BiAlO4 (space group Cmmm); r2SCAN; distance between the nearest aluminum and oxygen atoms: 1.89 angstrom; distance between the nearest bismuth and oxygen atoms: 2.06 angstrom
Hf3NbSe8 (space group R-3m, no. 166); r²SCAN+rVV10; distance between the nearest niobium and selenium atoms: 2.63 angstrom; distance between the nearest hafnium and selenium atoms: 2.66 angstrom
Cr5Rh6Pd (space group Immm, no. 71); r2SCAN; distance between the nearest chromium and rhodium atoms: 2.63 angstrom; distance between the nearest rhodium and palladium atoms: 2.70 angstrom
SrCuGa2 (space group Cmcm, no. 63); r2SCAN; distance between the nearest copper and gallium atoms: 2.49 angstrom; distance between the nearest strontium and copper atoms: 3.20 angstrom
NaLiSc2F8 (space group Cmmm); r2SCAN; distance between the nearest scandium and fluorine atoms: 1.96 angstrom; distance between the nearest lithium and fluorine atoms: 2.04 angstrom; distance between the nearest sodium and fluorine atoms: 2.23 angstrom
NbMoB2 (space group Amm2, no. 38); r2SCAN; B–B nearest-neighbor distance: 1.86 angstrom; distance between the nearest molybdenum and boron atoms: 2.36 angstrom; distance between the nearest niobium and boron atoms: 2.37 angstrom
SrNiGe (space group C2/m, no. 12); r2SCAN; distance between the nearest nickel and germanium atoms: 2.29 angstrom; distance between the nearest strontium and nickel atoms: 2.96 angstrom
Gd3CuGeS7 (space group P6_3, no. 173); r2SCAN; distance between the nearest germanium and sulfur atoms: 2.18 angstrom; distance between the nearest copper and sulfur atoms: 2.23 angstrom; distance between the nearest gadolinium and sulfur atoms: 2.77 angstrom
Y2RhPd (space group Pmc21); r2SCAN; distance between the nearest yttrium and rhodium atoms: 2.81 angstrom; distance between the nearest rhodium and palladium atoms: 2.87 angstrom
Sr2Ag3Ga (space group Fmmm); r2SCAN; distance between the nearest silver and gallium atoms: 2.61 angstrom; distance between the nearest strontium and silver atoms: 3.39 angstrom
CaZn2MnF8 (space group I-4); r²SCAN+U; distance between the nearest zinc and fluorine atoms: 1.93 angstrom; distance between the nearest manganese and fluorine atoms: 2.22 angstrom; distance between the nearest calcium and fluorine atoms: 2.29 angstrom
AgHg5O6 (space group P-1); r²SCAN+rVV10; distance between the nearest mercury and oxygen atoms: 2.02 angstrom; distance between the nearest silver and oxygen atoms: 2.11 angstrom
W3MoCr4 (space group P4/mmm, no. 123); r2SCAN; distance between the nearest molybdenum and chromium atoms: 2.60 angstrom; distance between the nearest tungsten and chromium atoms: 2.61 angstrom
Ca2MnGe2 (space group C2/m, no. 12); r2SCAN; distance between the nearest manganese and germanium atoms: 2.58 angstrom; Ge–Ge nearest-neighbor distance: 2.64 angstrom; distance between the nearest calcium and germanium atoms: 3.05 angstrom
CaPtZn2Ge (space group Imm2, no. 44); r2SCAN; distance between the nearest zinc and germanium atoms: 2.47 angstrom; distance between the nearest platinum and germanium atoms: 2.50 angstrom; Zn–Zn nearest-neighbor distance: 2.51 angstrom; distance between the nearest calcium and germanium atoms: 3.18 angstrom
La5RuIn (space group P4/mmm, no. 123); r2SCAN; distance between the nearest lanthanum and ruthenium atoms: 3.02 angstrom; La–La nearest-neighbor distance: 3.29 angstrom; distance between the nearest lanthanum and indium atoms: 3.59 angstrom